Calculated properties

Within AM05, ZnAg2SiO4 [I-4] is found to have a formation energy per atom of -1.44 eV/atom.
Within r2SCAN meta-GGA, InRuO4 [P2_1/c] is found to have a formation energy per atom of -1.38 eV/atom.
Within DFT (PBEsol), Ni2Rh4WTa [C2] is found to have a formation energy per atom of -0.38 eV/atom.
COSe [R3m] was studied in DFT (PBEsol) (remark: doubtful: it includes the strain energy of another functional's geometry), where its formation energy per atom equals -0.22 eV/atom.
Within PET-MAD-S 1.6 (machine-learned potential), Cu4RbFr3 [Pmmm] is found to have a formation energy per atom of 0.61 eV/atom.
ZnLiCl3 [Cmc2_1] was studied in r²SCAN+D3(BJ), where its formation energy per atom equals -1.69 eV/atom.
Au2TeBr6 [R-3] was studied in rev-vdW-DF2, where its formation energy per atom equals -0.36 eV/atom.
Sn4HfSe10 [P-3m1] was studied in rMS-RPBEl (remark: doubtful: it includes the strain energy of another functional's geometry), where its formation energy per atom equals -0.47 eV/atom.
C2H6Te6 [P2_1/c] was studied in HSE06+D3(BJ) (remark: doubtful: it includes the strain energy of another functional's geometry), where its formation energy per atom equals 0.51 eV/atom.
Within r²SCAN+rVV10, Pt6TiGe6 [P6/mmm] (remark: doubtful: it includes the strain energy of another functional's geometry) is found to have a formation energy per atom of -0.18 eV/atom.
Zn2MgPbTe4 [P3m1] was studied in r²SCAN+D3(BJ) (remark: doubtful: it includes the strain energy of another functional's geometry), where its formation energy per atom equals -0.54 eV/atom.
O1-NiO2 [P-3m1] was studied in RPA@r²SCAN, where its formation energy per atom equals -0.72 eV/atom.
ZrAl2PbO6 [R32] was studied in SevenNet-l3i5+D3(BJ) (machine-learned potential), where its formation energy per atom equals -2.61 eV/atom.
Ga4Ca2Sr [Immm] was studied in SevenNet-0 (machine-learned potential), where its formation energy per atom equals -0.49 eV/atom.
RhSrRbF6 [F-43m] was studied in MS2 (remark: doubtful: it includes the strain energy of another functional's geometry), where its formation energy per atom equals -2.56 eV/atom.
Zn3Hg3CdS7 [R3m] was studied in DFT (PBEsol), where its formation energy per atom equals -0.48 eV/atom.